Computed values

tetragonal TiHfSr2O6 [I4/m], ε_biax = +1.5% in the (001) plane / PBE / lattice strain perpendicular to the (001) planes -0.876 %
tetragonal Ge5SiN8 [I-4], ε_biax = -0.5% in the (001) plane / PBEsol / lattice strain perpendicular to the (001) planes 0.567 %
CoNi4Si10 [I4/m], -2% biaxial strain in the (001) plane / r²SCAN / lattice strain perpendicular to the (001) planes 2.447 %
Mo3P [I-42m], +1% biaxial strain in the (001) plane / PBE / lattice strain perpendicular to the (001) planes -0.860 %
tetragonal Ni2Pt2Co2FeMn [P4/mmm], ε_biax = -1.2% in the (001) plane / PBE / lattice strain perpendicular to the (001) planes 1.607 %
tetragonal Ni3Pt2CoSi6 [P4mm], ε_biax = -1% in the (001) plane / PBEsol / lattice strain perpendicular to the (001) planes 0.755 %
tetragonal Ti4H5 [P-42m], ε_biax = +1.5% in the (001) plane / PBE / lattice strain perpendicular to the (001) planes -1.791 %
tetragonal Al4CuRu [P4/nmm], ε_biax = +2% in the (001) plane / PBE / lattice strain perpendicular to the (001) planes -1.816 %